According to HSE06, the (100) aluminium antimonide surface [P4_2/mnm] (d_slab = 15.0 Å) has an E_vac − E_VBM of 5.5 eV. When AlSb (phase not stated) is measured, the ionisation energy is 5.22 eV (photothreshold).
At the r²SCAN+D3(BJ) level, a neutral vacant sulfur site (VS) (site 2 of 4) in Pt2S2SeTe [Cm] (cell size N_atoms = 36) shows an average DOS within approximately ±0.4 eV of the Fermi level of 0.243 states/eV per atom.